Computed values

Compound  Symmetry  Case  Theory  Remark  Result
rhombohedral Mg1 Se2  No. 166  -  r2SCAN meta-GGA  -  lowest optical phonon at the zone centre (negative if imaginary) 93.23 cm⁻¹
hexagonal O4 Si1 Ti1  No. 186  -  DFT (PBEsol)  doubtful  hole mass (harmonic mean over directions) 1.781 m_e
tetragonal Cl1 F5 Ti1 Zr1  No. 107  -  HSE06 hybrid DFT  not the ground state  largest spin moment on one atom 1.488 μB
tetragonal Mg1 Sn2 Y1  No. 123  -  SCAN  -  calculated band gap 0.00 eV
orthorhombic Lu2 S3  No. 62  constrained to the Sb<sub>2</sub>S<sub>3</sub> lattice  rVV10  -  mean distance to the nearest neighbour 2.727 Å; mean distance from the Lu site to its first shell of neighbours 2.773 Å
TiAl3-type Pd<sub>3</sub>In  No. 139  uniaxially strained by +1.5% along [110]  PET-OMat-S (machine-learned potential)  without LO-TO splitting  top optical phonon 189 cm⁻¹
ZnCd3As4O14  C2  -  MACE-MPA-0 (machine-learned potential)  -  volume 13.9 Å³ per atom
orthorhombic Al2 Mo1 Ti1  No. 44  -  DFT (PBEsol)  -  energy of formation -0.27 eV per atom
rhombohedral Ba2 Rh2 Zn1  No. 166  ε<sub>biax</sub> = -2.4% in the (0001) plane  HSE06 hybrid DFT  -  calculated band gap 0.00 eV
triclinic Au1 Cd1 Na1 S2 Se2 Si1  No. 1  -  PET-MAD-S 1.6 (machine-learned potential)  -  shear modulus (Hill average) 13.62 GPa; Young's modulus (Hill average) 35.74 GPa; Poisson's ratio (Hill average) 0.312; longitudinal speed of sound in a polycrystal 3.174 km/s; transverse speed of sound in a polycrystal 1.659 km/s; elastic Debye temperature 190.4 K
tetragonal Ir1 Mg1 Zn1  No. 107  -  DFT (PBEsol)  without LO-TO splitting  top optical phonon 313 cm⁻¹
monoclinic C3 Nb1 V1 W1  No. 8  -  PET-OMAD-S (machine-learned potential)  -  energy of formation -0.25 eV per atom
tetragonal In2 S1 Se2  No. 109  -  r2SCAN meta-GGA  -  lattice constant a 7.483 Å; lattice constant c 12.14 Å; density 4.099 g/cm³; mean distance to the nearest neighbour 2.491 Å; mean distance from In to its 4 nearest neighbours 2.585 Å
Cu2CdHfSe2Te2  Fmm2  +1% biaxial strain in the (001) plane  r2SCAN meta-GGA  -  lattice constant a 8.603 Å; lattice constant b 8.662 Å; lattice constant c 11.70 Å; density 6.332 g/cm³; mean distance to the nearest neighbour 2.534 Å; shortest distance from Hf to its first shell of neighbours 2.538 Å
monoclinic Mo1 N3 Nb2  No. 8  -  revTPSS  doubtful: it includes the strain energy of another functional's geometry  energy of formation -0.96 eV per atom
tetragonal Cu1 Hf1 Pt1 Zn1  No. 119  -  r2SCAN meta-GGA  -  energy of formation -0.52 eV per atom